amorphous InGaZnO4 (cooled at 3 K/ps), Ga atom (neighbours O at 1.87, 1.91, 1.92 and 1.99 Å; H at 1.80 Å; nearest metal Zn at 2.84 Å; 1.8 Å from the defect) at interstitial H (charge -1; as H on metal; nearest metals Ga at 1.8 Å, In at 1.9 Å, Ga at 2.6 Å, In at 2.8 Å and Zn at 3.5 Å) by r²SCAN ΔSCF (remark: not checked against measurements; a learned potential made the glass; usually not the lowest form at this charge; includes a lasting rearrangement of the glass; without the cell's charged background, about 0.2 eV higher per unit of positive charge) => Ga 2p BE shift vs. mean Ga BE of the defect-free film -0.16 eV
a-HfO2/a-InGaZn4O7 stack, Ga atom (bonded to 4 O at 1.82 to 1.93 Å; 2.8 Å from the defect's centre; 0.8 Å into the amorphous InGaZn4O7 from the interface) at an O vacancy (charge +2; 0.6 Å into the amorphous InGaZn4O7 from the interface) in a stack by r²SCAN ΔSCF on HSE06 geometries (remark: atoms' shifts narrowly missed their lab check; one small model of the interface; includes a wider rearrangement of the stack) => Ga 2p XPS peak shift toward higher binding energy from the average position inside the amorphous InGaZn4O7 before the defect is introduced -0.05 eV